{"compound": "Ba3O2Se", "space_group": "I4/mmm", "method": "SevenNet-0 (machine-learned potential)", "formation energy [eV atom⁻¹]": -2.2}
{"compound": "CsHg₄As₃", "space_group": "P4/mmm, tetragonal", "method": "DFT-r2SCAN", "formation energy [eV atom⁻¹]": 0.0}
{"compound": "CuGe₃Te₄", "space_group": "Cmmm, orthorhombic", "system": "at 2 GPa", "method": "DFT-PBE", "mean atomic volume [Å3/atom]": 24}
{"compound": "PbCd₂SeTe₂", "space_group": "Imm2, orthorhombic", "system": "at 6 GPa", "method": "DFT-r2SCAN", "d_max from Se to its first coordination shell [Å]": 2.837, "relative volume change [%]": -11.59}